Computed values

We ran r2SCAN on a neutral indium vacancy defect (next to 4 As) in In₃Ga₂As₃Sb₂ (I-4m2, tetragonal) (30-atom cell, from the pure elements) and found that its E_form is 3.54 eV.

When a neutral palladium vacancy defect in titanium palladium nitride Ti₂PdN (R-3m, rhombohedral) (28-atom cell, from the pure elements) is calculated with r2SCAN+SOC (remark: doubtful: it includes the strain energy of another functional's geometry), the E_form is 2.79 eV.

We ran PBEsol on neutral antisite iridium on the lanthanum sublattice in La-Ir-Ni-Sn compound La₃IrNi₂Sn₃ (P31m, trigonal) (27-atom cell, from the pure elements) and found that its E_form is 3.49 eV.

We ran r2SCAN on a neutral hydrogen interstitial in LiScAs₂O₇ (C2, monoclinic) (33-atom cell, from the pure elements) and found that its E_form is 1.04 eV.

We ran HSE06 on a neutral lead vacancy defect (site 3 of 3) in Pb₃SnSSe₃ (P1, triclinic) (32-atom cell, from the pure elements) and found that its E_form is 1.59 eV.

We ran r2SCAN on a neutral zirconium vacancy defect (site 1 of 3) in zirconium tantalum titanium silicide Zr₃Ta₂Ti₃Si₈ (Pm, monoclinic) (32-atom cell, from the pure elements) and found that its E_form is 3.37 eV.

When neutral antisite ruthenium on the strontium sublattice in Sr-Ru-Ir-Ga compound SrRu₂IrGa₄ (R-3m, rhombohedral) (32-atom cell, from the pure elements) is calculated with LDA (remark: doubtful: it includes the strain energy of another functional's geometry), the E_form is 4.21 eV.

We ran r2SCAN+rVV10 on a neutral barium vacancy defect in BaAlSiF (P4/nmm, tetragonal) (32-atom cell, from the pure elements) (remark: doubtful) and found that its E_form is 5.35 eV.

We ran r2SCAN on a neutral Zr vacancy in HfZr2Zn3 (P4/mmm) (24-atom cell, from the pure elements) and found that its E_form is 2.36 eV.

When neutral antisite chromium on the cobalt sublattice in Cr-Co compound Cr₂Co (I4/mmm, tetragonal) (27-atom cell, Co-rich) is calculated with PBEsol, the E_form is 0.95 eV.

We ran r2SCAN+SOC on neutral antisite tellurium on the titanium sublattice (next to 6 Se) in ZrTiSe₃Te (Pm, monoclinic) (24-atom cell, from the pure elements) (remark: doubtful: it includes the strain energy of another functional's geometry) and found that its E_form is 4.32 eV.

When neutral antisite chromium on the hafnium sublattice in chromium hafnium germanide Cr₄Hf₂Ge₅ (Ibam, orthorhombic) (44-atom cell, from the pure elements) is calculated with MACE-MPA-0 (machine-learned potential), the E_form is 2.04 eV.

When neutral antisite sulfur on the tellurium sublattice in VSnS₃Te (P3m1, trigonal) (24-atom cell, from the pure elements) is calculated with r2SCAN+D3(BJ), the E_form is -0.69 eV.

We ran r2SCAN+D3(BJ)-ATM on a neutral Te interstitial in MgCd3Se2Te2 (P3m1) (48-atom cell, from the pure elements) and found that its E_form is 1.37 eV.

We ran r2SCAN on neutral antisite tin on the tellurium sublattice (site 3 of 3) in ordered Sn₀.₈Ge₀.₂Te (C2/m, monoclinic) (30-atom cell, from the pure elements) (remark: doubtful) and found that its E_form is 1.05 eV.

When a neutral Na interstitial in NaTi5Se8 (C2/m) (28-atom cell, from the pure elements) is calculated with LDA (remark: doubtful: it includes the strain energy of another functional's geometry), the E_form is -0.91 eV.

We ran PBEsol on a neutral titanium vacancy defect in Ti-Al compound TiAl₂ (I4/mmm, tetragonal) (27-atom cell, Ti-rich) and found that its E_form is 1.87 eV.

We ran r2SCAN on neutral antisite yttrium on the indium sublattice in Y-Ni-In compound YNi₂In (P6₃/mmc, hexagonal) (32-atom cell, from the pure elements) and found that its E_form is 0.56 eV.

We ran HSE06+D3(BJ) on a neutral selenium vacancy defect (site 4 of 6) in ordered HfSe₁.₅Te₀.₅ (P3m1, trigonal) (36-atom cell, from the pure elements) (remark: doubtful: it includes the strain energy of another functional's geometry) and found that its E_form is 4.64 eV.

When a neutral barium vacancy defect in barium calcium iridium nitride BaCaIr₂N₂ (P-4m2, tetragonal) (24-atom cell, from the pure elements) is calculated with PET-OMat-S (machine-learned potential), the E_form is 3.63 eV.

When a neutral Pd vacancy (next to 8 Au, 2 Mg and 2 Pd) in Mg2Pd5Au5 (C2/m) (36-atom cell, from the pure elements) is calculated with PBEsol, the E_form is 1.28 eV.

When a neutral niobium vacancy defect (site 3 of 3) in Nb₃MoS₇Se (R3m, rhombohedral) (36-atom cell, from the pure elements) is calculated with r2SCAN+SOC (remark: doubtful: it includes the strain energy of another functional's geometry), the E_form is 6.03 eV.

When a neutral Zr vacancy (site 2 of 2) in Hf3Zr2N5 (Cm) (30-atom cell, from the pure elements) is calculated with HSE06 (remark: doubtful: it includes the strain energy of another functional's geometry), the E_form is 3.11 eV.

When a neutral scandium vacancy defect (next to 2 As and 3 S) in Sc₈As₄S₃ (C2/m, monoclinic) (30-atom cell, from the pure elements) is calculated with PBEsol, the E_form is 2.55 eV.